Simulation summary

Q: What does PET-OMat-S (machine-learned potential) give for TiCa2S2Se2 in #139?
A: The elastic stiffness c44 is 18.95 GPa, the ν (Hill average) is 0.318, the polycrystalline longitudinal elastic wave velocity vl is 5.143 km s⁻¹, the speed of sound (shear waves, polycrystal) is 2.657 km s⁻¹ and the elastic Debye temperature θD is 309.1 K.

Task: estimate the PET-OMat-S (machine-learned potential) result for VRhCo4S8 in #160.
Answer: elastic stiffness c44 38.67 GPa, ν (Hill average) 0.323, polycrystalline longitudinal elastic wave velocity vl 5.561 km s⁻¹, speed of sound (shear waves, polycrystal) 2.845 km s⁻¹ and elastic Debye temperature θD 380.9 K

Task: estimate the MACE-MPA-0 (machine-learned potential) result for Ge7Si6C in #160.
Answer: elastic stiffness c44 35.15 GPa, ν (Hill average) 0.277, HV (empirical estimate) 5.942 GPa, polycrystalline longitudinal elastic wave velocity vl 5.654 km s⁻¹, speed of sound (shear waves, polycrystal) 3.141 km s⁻¹ and elastic Debye temperature θD 380.6 K

Task: estimate the PBEsol result for TiFeCoIn in F-43m.
Answer: elastic stiffness c44 100.4 GPa, ν (Hill average) 0.286, polycrystalline longitudinal elastic wave velocity vl 6.037 km s⁻¹, speed of sound (shear waves, polycrystal) 3.303 km s⁻¹ and elastic Debye temperature θD 462.8 K